When K2Ba3F8 (P-3m1) is calculated with r²SCAN+rVV10, the bulk modulus is 48 GPa.
When TiV2CrTc2 (Cmmm) is calculated with r²SCAN, the shear modulus is 102 GPa and the Young's modulus is 262 GPa.
We ran the study of a defect (r²SCAN+rVV10, against HSE06's band edges) on hydrogen at an interstitial site in In2GeTe6 (C2/c) and found that its defect's formation energy in mid-gap, under the growth that favours it is 0.84 eV.
When the (111) facet of Sc3BiO6 (Ia-3) is calculated with r²SCAN, the ionization potential is 5.06 eV.
We ran r²SCAN on the (111) facet of W7Ti (P4/mmm) and found that its work function is 4.15 eV.
We ran r²SCAN+rVV10 on the (201) facet of Sn5Ca2Te8 (P4/mmm) and found that its surface energy is 0.35 J/m2.
When SrRu2As2 (I4/mmm) is calculated with r²SCAN, the density is 7.34 g/cm³, the cohesive energy is 4.79 eV/atom and the states at Fermi level is 0.325 per eV per atom.
When In5Rh4Li (P4/m) is calculated with r²SCAN+rVV10, the formation energy is -0.49 eV/atom.